## CaSrBa₂S₄ in Cmmm
PET-OMat-S+D3(BJ) (machine-learned potential) results
energy relative to the ordered P2/m structure: 45.95 meV per atom

## TaZrMg₂N₄ in Imma, Imma order with 62% unlike pairs
DFT-LDA results
remark: doubtful: it includes the strain energy of another functional's geometry
energy relative to the ordered P2/m structure: 13.94 meV per atom

## Ba₄GeTeIBr in Imma, Imma order with 100% unlike pairs
vdW-DF2 results
energy relative to the ordered P2/m structure: 4.090 meV per atom

## Cs2CaSnO4 in P-1, P-1 order
DFT (PBEsol) results
energy relative to the ordered P2/m structure: -16.38 meV per atom